{"compound": "bare β-Ga2O3(010)", "system": "ordered monolayer of the sulfonic acid C12H26O3S (R-SO3H → RSO3* + H*, R = dodecyl, H* on a surface anion), 4.37 molecules per nm², 3 per cell", "method": "rev-vdW-DF2", "remark": "this kind of calculation missed its lab check; such tilts were far too large", "mean tilt of the tails from the surface normal [degrees]": 36.3}
{"compound": "bare (11̄02) surface of α-Al₂O₃", "system": "ordered monolayer of the thiol C8H18S (R-SH → RS* + H*, R = octyl, H* on a surface anion), 2-molecule cell, 2.74 molecules/nm²", "method": "rev-vdW-DF2", "remark": "this kind of calculation missed its lab check; such tilts were far too large", "mean tilt of the tails from the surface normal [degrees]": 63.5}